With LDA, we obtain for Hf6CN (P312) (remark: doubtful: it includes the strain energy of another functional's geometry) a mixing energy relative to Hf3N and Hf3C in the P6322 structure of -1.433 meV atom⁻¹.